Simulation summary

| formula | case | theory | remark | Arrhenius activation energy of the reaction from the adsorbed state at 250 °C [eV] | common logarithm of the forward reaction rate coefficient (per second, from the adsorbed state) at 250 °C | log10 of the rate constant of the reverse reaction in s⁻¹ at 250 °C | log10 of the reaction probability at 250 °C |
|---|---|---|---|---|---|---|---|
| methylated a-SiO2 representing SiOCH, with surface densities of 2.8 nm⁻² for Si-CH3 and 1.4 nm⁻² for OH | reaction OH* + EtSH → SEt* + H2O (EtSH = ethanethiol), surface cell area 1.45 nm², p = 10 Pa | transition-state theory on optB88-vdW//r2SCAN+rVV10 | r2SCAN+rVV10 missed its lab check on sticking probabilities; one patch of a glass that a learned potential made; the slab may have a lower form; with estimated vibrations | 1.68 | -4.7 | 3.4 | -14.4 |